Crystal & Space group & Case & Method & Result \\
\hline
HfOZr₄ & No. 15 & - & r2SCAN meta-GGA & intraband plasma energy at the r2SCAN level 2.16 eV; r2SCAN resistivity of a square wire of width 8 nm at 300 K 113.4 μΩ cm; phonon contribution to the resistivity at 77 K (Ziman formula, r2SCAN meta-GGA) 16.40 μΩ cm; r2SCAN Drude scattering time τ at 300 K 10.8 fs; phonon-limited temperature coefficient of resistivity α (r2SCAN, 300 K) 0.361 % per K; r2SCAN electrical resistivity anisotropy ratio (max/min) 2.04 \\
O₉Ti₃V₂ & No. 15 & - & r2SCAN+U & compression modulus 219 GPa \\
InNb3O9 & P21 & - & DFT (PBEsol) & ΔHf -2.5 eV/atom \\
CdGaSbTe & No. 160 & - & AMSET without the carriers' screening of phonons (r2SCAN's bands fitted to HSE06's, with spin-orbit coupling) & Fröhlich scattering fraction for holes in the impurity-free crystal at 600 K 89 %; p-type power factor anisotropy at 600 K (AMSET, best-axis peak over worst-axis value at the same doping) 1.3; doping-optimised p-type AMSET power factor along the most favourable axis at 600 K 23.3 μW/(cm K²); AMSET-predicted p-type electrical conductivity at a carrier density of 10¹⁹ cm⁻³ and T = 600 K 130 S/cm; AMSET-calculated mobility at 600 K for a hole concentration of 10¹⁹ cm⁻³ 81 cm² V⁻¹ s⁻¹ \\
A15 GeMo₃ & No. 223 & - & r2SCAN meta-GGA & spectral width of the hyperbolic region 0.00 eV; CIELAB chroma C*ab 2; color coordinate L* 81.2; CIELAB red–green component -1; b* color value (+ yellow, − blue) -2; minimum plasma energy over polarizations 5.81 eV \\
(001) Hf₄MoN₄ surface & No. 87 & - & r2SCAN meta-GGA & surface energy σ 1.8 J m⁻² \\
thortveitite-type In₂O₇Si₂ & - & - & r2SCAN meta-GGA & lattice contribution to the thermal conductivity at 300 K, maximized over direction (Boltzmann equation, r2SCAN functional) 10.90 W/mK \\
SeTa₂ & No. 129 & - & r2SCAN+rVV10 & compression modulus 87 GPa \\
CdCu₂S₄Si & No. 31 & - & r2SCAN meta-GGA & lattice contribution to the thermal conductivity at 300 K, maximized over direction (Boltzmann equation, r2SCAN functional) 4.25 W/mK \\
rhombohedral Bi & No. 166 & - & Meep, on r2SCAN+D4 & wire-grid PER at 193 nm 5.2 dB; 193 nm transmittance as a wire-grid polarizer 18 % \\
In₂MgY₃ & No. 164 & - & r2SCAN meta-GGA & a* − b* -1.7 \\
AsCuGa₂Te₂ & No. 119 & - & r2SCAN+rVV10, from the elastic constants & longitudinal elastic wave velocity of the polycrystalline aggregate 4.28 km s⁻¹; polycrystalline shear wave velocity vs 2.37 km s⁻¹; elastic Debye temperature 266 K \\
Ba₂O₅Sc₂ & No. 55 & start: r²SCAN & G0W0@r2SCAN & lowest direct Eg^QP (G0W0 from r2SCAN) 4.72 eV; minimum direct gap minus fundamental gap from G0W0 on top of r2SCAN 0.13 eV \\
(101) Ag₈Se surface & No. 139 & - & r2SCAN+rVV10 & WF 4.8 eV \\
CrHf₂O₆ & No. 2 & - & r2SCAN+U & maximum local moment m_max 1.87 μ_B; net magnetization 0.24 T; energy advantage of parallel spin alignment over the best alternative arrangement 1 meV per magnetic atom \\
Nb₄SiZn & No. 124 & - & r2SCAN meta-GGA & shear modulus μ 107 GPa; Young's modulus E 269 GPa \\